Calculated properties

formula	symmetry	system	theory	remark	net spin magnetic moment per cell [μ_B]	maximum spin magnetic moment on a single atom [μ_B]
Zn3Cd3S5Se	No. 1	neutral Zn vacancy (V_Zn) (site 1 of 3), 24-atom simulation cell	PBEsol	doubtful: it relaxed to a cell whose proportions differ from the given one's by over 8%	0.244	0.033